{"compound": "InGaZnO4", "space_group": "P2/m", "system": "N on O's site next to Sn on Ga's site, Ga and Zn ordered in rows, charge +1, spin 1/2, on the O site with 2 Ga and 2 Zn at a mean 2.03 Å, about C1 symmetry, nucleus: Zn with 3 O at 1.95 to 1.99 Å and 1 N at 1.98 Å, 1.98 Å from the atom with the most spin", "method": "HSE06 hybrid DFT", "remark": "the isotropic part lacks core polarization", "smallest-magnitude principal value of the ⁶⁷Zn hyperfine tensor [MHz]": -17.5, "zinc-67 hyperfine interaction along the principal axis of intermediate coupling strength [MHz]": -18.6, "zinc-67 hyperfine interaction along the principal axis of strongest coupling [MHz]": -22.2}
{"compound": "wurtzite ZnO", "space_group": "P63mc", "system": "Ru on Zn's site, charge +3, spin 1/2, about Cs symmetry, nucleus: Zn with 3 O at 1.89 to 1.96 Å, 3.12 Å from the atom with the most spin", "method": "HSE06 hybrid DFT", "remark": "the isotropic part lacks core polarization", "smallest-magnitude principal value of the ⁶⁷Zn hyperfine tensor [MHz]": 5.23, "zinc-67 hyperfine interaction along the principal axis of intermediate coupling strength [MHz]": 5.90, "zinc-67 hyperfine interaction along the principal axis of strongest coupling [MHz]": 7.45}